{"formula": "O vacancy with 2 H atoms added near the interface between SiO₂ and the polar faces of Al₀.₂₅Ga₀.₇₅N", "case": "a-SiO₂, 1.0 Å from interface 1 on metal-polar Al₀.₂₅Ga₀.₇₅N(0001)", "xc": "DFT-HSE06", "remark": "one site in one model; includes a wider rearrangement of the stack; the passivant doesn't stay bonded at the defect; not checked against measurements", "binding energy (positive if bound) relative to 2 separate atoms of interstitial H 3.8 Å into the amorphous SiO2 (Fermi level at the VBM of Al0.25Ga0.75N) [eV]": -2.15}